PBEsol gives a neutral native Ge interstitial (Ge<sub>i</sub>) in α-GeTe (biaxially strained by -1.6% in the (0001) plane, supercell of 32 atoms, tellurium-rich) a formation enthalpy of 2.54 eV.

r2SCAN predicts that a (001)-cut slab of AgCl (around 11 angstroms thick, outermost silver swapped out for sodium) has an E<sub>vac</sub> − E<sub>VBM</sub> of 5.04 eV.

HSEsol predicts that 1T-SnSe2 (space group P-3m1) has a computed min. direct gap of 1.491 eV. Experimentally, it has a smallest direct gap of 1.62 eV (CdI2 type, single crystal, 300 K, forbidden direct transitions, optical absorption edge).

PBEsol predicts that Pd<sub>2</sub>SrGe<sub>2</sub> (space group I4/mmm, tetragonal) has a mean density of states in a window of roughly ±0.2 eV centred on E<sub>F</sub> of 0.550 states/eV per atom.

HSE06@PBE gives a (110)-cut slab of NaCl (around 8 angstroms thick, outermost sodium swapped out for lithium) an E<sub>vac</sub> − E<sub>VBM</sub> of 7.93 eV.

HSE06@PBE predicts that a 2D sheet of HgPbTe<sub>2</sub> (space group R3m, rhombohedral) (2-layer) has a computed min. direct gap of 0.946 eV.

r2SCAN+rVV10 gives β-TiCl<sub>3</sub> (remark: doubtful) a mean density of states in a window of roughly ±0.4 eV centred on E<sub>F</sub> of 0.382 states/eV per atom and a spin polarization near E<sub>F</sub> of 28.51 %.

MACE-MPA-0+D3(BJ) (machine-learned potential) predicts that Sn<sub>3</sub>CaSeS<sub>3</sub> (space group P4/mmm, tetragonal) has a modulus of rigidity (Hill average) of 21.04 GPa, an E<sub>Hill</sub> of 56.31 GPa, a frequency of the highest optical mode at Γ in the computed cell of 208.2 cm^-1 and a ΔE<sub>mix</sub> vs. Pm-3m CaSn<sub>3</sub>Se<sub>4</sub> and Pm-3m CaSn<sub>3</sub>S<sub>4</sub> of 8.599 meV/atom.